Within r²SCAN ΔSCF on r²SCAN+rVV10 geometries, a surface Zr atom (bonded to 6 O and H; 1.3 Å below the adsorbate-free surface's top heavy atom) beside intact adsorbed HfCp(NMe2)3 on bare (-111) surface of monoclinic ZrO2 (adsorbate coverage of 0.75 per nm²) (remark: its lab check passed, but had no case like this; less sure for a transition metal in a compound) is found to have an initial-state contribution to the Zr 3d5/2 core-level shift relative to the substrate peak of 0.27 eV.